Calculations on intermetallic YCu$_3$Ga$_2$ (space group P6$_3$/mmc, No. 194) with SG4 yield a density of states within about 0.4 eV of the Fermi level of 0.441 states/eV per atom.

Calculations on Al3Pt2 (space group P-3m1) with GAM yield a density of states within about 0.4 eV of the Fermi level of 0.208 states/eV per atom.

Calculations on yttrium at the cadmium position in chalcopyrite cadmium germanium arsenide (1 in 10) with HSE06 (remark: doubtful: it includes the strain energy of another functional's geometry) yield a substitution energy of -0.85 eV.

With PET-OMAD-S (machine-learned potential), we obtain for intermetallic Y$_4$RuIr$_2$ (space group R$\bar{3}$m, No. 166) a volume of 21.7 Å³ per atom.

With LDA, we obtain for LaAgMo2O8 (space group I-4) a hole mass (harmonic mean over directions) of 5.444 m_e.

With HSEsol, we obtain for strontium thiogallate (SrGa$_2$S$_4$) (space group Cccm, No. 66) a calculated widest gap near the Fermi level of 3.778 eV and a calculated gap between filled and empty levels of 3.778 eV. In experiments on SrGa2S4 (orthorhombic, Fddd), the band gap is 4.4 eV.

Calculations on the (110) surface of MgTiZn2 (space group Fm-3m) (6.7 Å film) with mBEEF (remark: doubtful: it includes the strain energy of another functional's geometry) yield a surface energy of 1.32 J/m².

With PET-OMat-S (machine-learned potential), we obtain for neutral niobium on the molybdenum site (next to 6 Se) in a sheet of NbMo$_4$SSe$_9$ (30-atom cell, from the pure elements) a formation energy of -0.41 eV.

With HISS, we obtain for Zn7Al (space group C2/m) a density of states within about 0.4 eV of the Fermi level of 0.275 states/eV per atom.

Calculations on Hf6PtIn2 (space group P-62m) with OFR2 yield a density of states within about 0.4 eV of the Fermi level of 0.916 states/eV per atom.

Calculations on barium yttrium palladium antimonide (Ba$_2$YPd$_3$Sb$_4$) (space group C222, No. 21) with r2SCAN yield a lattice constant a of 6.720 Å, a lattice constant b of 6.728 Å and a lattice constant c of 11.80 Å.

With PET-OMat-S (machine-learned potential), we obtain for the (001) surface of intermetallic BaNiSn (space group P2$_1$3, No. 198) (13.7 Å film) a surface energy of 0.61 J/m².

Calculations on monoclinic ZnSnGeO5 (space group C2/c) with SevenNet-0 (machine-learned potential) yield a volume of 13.5 Å³ per atom.

Calculations on tantalum at the titanium position in intermetallic ZrTiMoCu (space group F$\bar{4}$3m, No. 216) (1 in 8) with HSE06 yield a density of states within about 0.4 eV of the Fermi level of 0.623 states/eV per atom.

With r2SCAN, we obtain for the (110) surface of chalcopyrite MgSnSb$_2$ (6.9 Å film) an electron affinity of 4.63 eV.

With evGW@r2SCAN, we obtain for barium niobium oxide (Ba$_4$Nb$_2$O$_9$) (space group P6$_3$/m, No. 176) a calculated widest gap near the Fermi level of 5.663 eV and a calculated gap between filled and empty levels of 5.663 eV.

With HSE06, we obtain for a neutral vacancy on the cesium sublattice (14-fold site) in Cs$_2$Sr$_2$AsSb (space group P4mm, No. 99) (24-atom cell) (remark: doubtful: the k-mesh, or the interpolation on it, may be too coarse) a calculated widest gap near the Fermi level of 1.526 eV.

Calculations on the (110) surface of intermetallic Ti$_3$RhZn$_2$ (space group P4mm, No. 99) (4.4 Å film) with r2SCAN+D3(BJ) yield a density of states within about 0.2 eV of the Fermi level of 1.106 states/eV per atom.

Calculations on the (110) surface of intermetallic ZrTi$_4$Co (space group P4/mmm, No. 123) (4.2 Å film) with r2SCAN yield a work function of 3.96 eV.

Calculations on a neutral Pd vacancy (site 5 of 5) in ScNbPd14 (space group P4/mmm) (32-atom cell) with HSE06 yield a density of states within about 0.4 eV of the Fermi level of 0.547 states/eV per atom.

Calculations on a neutral N vacancy (4-fold site) in Al3NP2 (space group P3m1) (36-atom cell) with MS0 yield a net spin moment of the cell of 1.001 μB and a largest spin moment on one atom of 0.054 μB.

Calculations on the (110) surface of intermetallic Mg$_4$Pd$_5$Bi (space group P4/mmm, No. 123) (9.1 Å film) with PBEsol (remark: doubtful) yield a density of states within about 0.2 eV of the Fermi level of 0.440 states/eV per atom.

Calculations on the (100) surface of Al2SSe2 (space group Imm2) (11.4 Å film) with HSE06 yield a calculated band gap of 3.43 eV.

With r2SCAN, we obtain for intermetallic Mg$_2$PdZn$_5$ (space group I4/mmm, No. 139) a density of states within about 0.4 eV of the Fermi level of 0.299 states/eV per atom.